Formula; Symmetry; Method; Nanoparticle formation energy at a size of 5 nm, from slabs relaxed only with a machine-learned interatomic potential [eV atom⁻¹]
Au1 Cs3 Ge3 Pb1; Pmm2; r2SCAN+rVV10, with faces that PET-OMat relaxed and DFT didn't; -0.280